According to r2SCAN, a Ga atom (bonded to 5 O; 3.76 Å from the defect) at interstitial H (charge -1; as H on metal; nearest metals Ga at 1.7 Å, Ga at 1.8 Å, Ga at 2.7 Å, Ga at 3.2 Å and Ga at 3.2 Å) in a-InGaO (In:Ga = 1:5) (remark: not checked against measurements; a learned potential made the glass; usually not the lowest form at this charge; without the cell's charged background, about 0.2 eV higher per unit of positive charge; with the core hole its sign may differ) has an initial-state Ga 1s binding-energy shift (relative to its element's mean in the defect-free film) of -0.14 eV and an initial-state Ga 1s binding-energy shift (relative to the same atom without the defect) of -0.09 eV. According to r2SCAN, a Ga atom (bonded to 4 O; 3.74 Å from the defect) at an O vacancy with one H 3.6 Å away (charge -1; as H on metal; the missing O was bonded to 3 In and 1 Ga; the metals nearest to the vacant site are Ga at 1.3 Å, In at 1.7 Å, In at 2.6 Å, In at 2.6 Å and In at 3.7 Å) in a-InGaO (In:Ga = 3:1) (remark: not checked against measurements; a learned potential made the glass; metals trap two of the electrons, and in HSE06 such forms are almost never as stable as charge +1; without the cell's charged background, about 0.2 eV higher per unit of positive charge; with the core hole its sign may differ) has an initial-state Ga 1s binding-energy shift (relative to its element's mean in the defect-free film) of 0.48 eV and an initial-state Ga 1s binding-energy shift (relative to the same atom without the defect) of 0.21 eV. According to r2SCAN, a Ga atom (bonded to 4 O; 3.29 Å from the defect) at an O vacancy (charge +2; the missing O was bonded to 1 In, 1 Ga and 1 Zn; nearest metals Ga at 1.9 Å, Zn at 2.0 Å, In at 2.6 Å, Ga at 3.3 Å and Ga at 3.3 Å) in a-InGaZnO (In:Ga:Zn = 2:1:2) (remark: not checked against measurements; a learned potential made the glass; includes a lasting rearrangement of the glass; without the cell's charged background, about 0.2 eV higher per unit of positive charge; with the core hole its sign may differ) has an initial-state Ga 1s binding-energy shift (relative to its element's mean in the defect-free film) of 0.02 eV and an initial-state Ga 1s binding-energy shift (relative to the same atom without the defect) of -0.04 eV. According to r2SCAN, a Ga atom (bonded to 4 O and 1 H; to 5 O without the defect; 1.82 Å from the defect) at an O vacancy holding two H (charge +2; as one H on metal and a hydroxyl; the missing O was bonded to 3 Ga and 1 Zn; nearest metals Ga at 1.8 Å, Ga at 2.0 Å, Ga at 2.4 Å, Zn at 2.7 Å and Ga at 3.5 Å) in a-InGaZnO (In:Ga:Zn = 1:4:1) (remark: not checked against measurements; a learned potential made the glass; without the cell's charged background, about 0.2 eV higher per unit of positive charge; with the core hole its sign may differ) has an initial-state Ga 1s binding-energy shift (relative to its element's mean in the defect-free film) of 0.30 eV and an initial-state Ga 1s binding-energy shift (relative to the same atom without the defect) of 0.71 eV. At the r2SCAN level, a Ga atom (bonded to 4 O; to 5 O without the defect; 2.44 Å from the defect) at an O vacancy holding one H (charge +1; as H on metal; the missing O was bonded to 1 Ga and 2 Zn; nearest metals Zn at 1.7 Å, Zn at 1.9 Å, Ga at 2.4 Å, Zn at 2.8 Å and Zn at 2.8 Å) in amorphous Ga-Zn oxide (Ga:Zn = 1:5) (remark: not checked against measurements; a learned potential made the glass; without the cell's charged background, about 0.2 eV higher per unit of positive charge; with the core hole its sign may differ) shows an initial-state Ga 1s binding-energy shift (relative to its element's mean in the defect-free film) of 0.55 eV and an initial-state Ga 1s binding-energy shift (relative to the same atom without the defect) of 0.47 eV. At the r2SCAN level, a Ga atom (bonded to 5 O; to 4 O without the defect; 3.67 Å from the defect) at an O vacancy (charge 0; the missing O was bonded to 3 Ga; nearest metals Ga at 1.4 Å, Ga at 1.6 Å, Ga at 2.6 Å, Ga at 3.3 Å and Ga at 3.3 Å) in a-GaZnO (Ga:Zn = 5:1) (remark: not checked against measurements; a learned potential made the glass; includes a lasting rearrangement of the glass; with the core hole its sign may differ) shows an initial-state Ga 1s binding-energy shift (relative to its element's mean in the defect-free film) of 0.13 eV and an initial-state Ga 1s binding-energy shift (relative to the same atom without the defect) of -0.22 eV. At the r2SCAN level, a Ga atom (bonded to 5 O; 2.34 Å from the defect) at interstitial H (charge -1; as a hydroxyl; nearest metals Ga at 2.3 Å, Ga at 2.3 Å, Ga at 2.7 Å, In at 2.8 Å and In at 2.9 Å) in a-InGaZnO (In:Ga:Zn = 2:3:1) (remark: not checked against measurements; a learned potential made the glass; metals trap two of the electrons, and in HSE06 such forms are almost never as stable as charge +1; without the cell's charged background, about 0.2 eV higher per unit of positive charge; with the core hole its sign may differ) shows an initial-state Ga 1s binding-energy shift (relative to its element's mean in the defect-free film) of 0.29 eV and an initial-state Ga 1s binding-energy shift (relative to the same atom without the defect) of 0.03 eV. According to r2SCAN, a Ga atom (with a share of the trapped electrons; neighbours O at 1.94, 1.96, 2.02 and 2.02 Å; nearest metal Ga at 2.42 Å; 3.49 Å from the defect) at an O vacancy holding one H (charge -1; as H on metal; the missing O was bonded to 3 Ga; nearest metals Ga at 1.9 Å, Ga at 2.0 Å, Ga at 2.2 Å, Ga at 3.0 Å and Ga at 3.2 Å) in non-crystalline Ga₂O₃ (remark: not checked against measurements; a learned potential made the glass; metals trap two of the electrons; without the cell's charged background, about 0.2 eV higher per unit of positive charge; with the core hole its sign may differ) has an initial-state Ga 1s binding-energy shift (relative to its element's mean in the defect-free film) of -0.59 eV and an initial-state Ga 1s binding-energy shift (relative to the same atom without the defect) of -0.62 eV.